Calculated properties

Crystal & System & Method & Remark & Infrared intensity per cell for polarization perpendicular to the surface [km/mol] \\
\hline
amorphous SiO2 with 4.1 Si-CH3 per nm² & band of the rock of CH3 bonded to Si (mixed with the motion of the slab's own bonds; the higher in wavenumber of 2 such; 10 modes per cell), in-plane cell area of 1.5 nm² & rev-vdW-DF2 & not checked against measurements; one small patch, and a learned potential made the glass; less sure, as it couples to atoms that were held & 110 \\
β-Si3N4(0001) with 6.0 NH2 and 6.0 NH per nm² & band of the antisymmetric Ru-C stretch of C bonded to O and Ru (mixed with the skeletal bend at C bonded to three C and Ru; one mode per cell) at the reacting site after the step Ru(dmbd)(CO)3 → Ru(dmbd)(CO)2* + CO (dmbd = 2,3-dimethylbutadiene), 1.5 nm² cell & DFT (PBEsol) & not checked against measurements; the product may have lower forms; less sure, as it couples to atoms that were held & 0.2 \\
bare Ru(0001) & band of the symmetric Ru-C stretch of CH3 bonded to three Ru (one mode per cell) at the reacting site before the step Me* + H* → CH4 (earlier: CH4 dissociates at a bond to H), 1.0 nm² cell & r2SCAN+rVV10 & not checked against measurements & 0.4 \\
OH/Si(111) at 1 ML coverage (one OH atop each surface Si) & band of the umbrella of CH3 bonded to Si (3 modes per cell) at the reacting site after the step O-H* + SiMe3(NMe2) → O-SiMe3* + HNMe2, in-plane cell area of 1.2 nm² & r2SCAN+rVV10 & not checked against measurements; an idealized termination; the product may have lower forms & 23 \\
amorphous InGaZnO4 with 6.9 OH per nm² & band of the Ti-O stretch of OH bonded to Ga and Ti (mixed with the Ga-O stretch of O bonded to Ga and Ti; one mode per cell) at the reacting site after the step O-H* + TiCl4 → O-TiCl3* + HCl, 1.2 nm² cell & DFT (PBEsol) & not checked against measurements; one small patch, and a learned potential made the glass; the product may have lower forms & 37 \\
adsorbate-free monoclinic HfO$_2$($\bar{1}$11) & band of the rock of CH3 bonded to N (mixed with the antisymmetric N-C stretch of CH3 bonded to N; the lower in wavenumber of 2 such; 3 modes per cell) at the reacting site after the step SiMe3(NMe2) → SiMe3* + NMe2*, in-plane cell area of 1.3 nm² & r2SCAN+rVV10 & not checked against measurements; the product may have lower forms & 3.4 \\
bare Mo(110) & band of the umbrella of CH3 bonded to O (one mode per cell) at the reacting site before the step OMe* + H* → MeOH (earlier: MeOH dissociates at a bond to H), 1.1 nm² cell & rev-vdW-DF2 & not checked against measurements & 3.0 \\
clean Ir(111) & band of the C-C stretch of CH bonded to two C and Ir (mixed with the bend of CH bonded to two C and Ir; the 2nd highest in wavenumber of 3 such; one mode per cell) at the reacting site after the step RuCp2 → Ru(C5H5)* + C5H5*, in-plane cell area of 1.0 nm² & r2SCAN+rVV10 & not checked against measurements; the product may have lower forms & 0.0 \\
clean W(110) & band of the C-C stretch of CH bonded to two C and W (mixed with the bend of CH bonded to two C and two W; bend of CH bonded to two C and W; the highest in wavenumber of 3 such; one mode per cell) at the reacting site after the step aniline → NHPh* + H* (aniline dissociates at a bond to H), in-plane cell area of 1.1 nm² & rev-vdW-DF2 & not checked against measurements; the product may have lower forms & 0.1 \\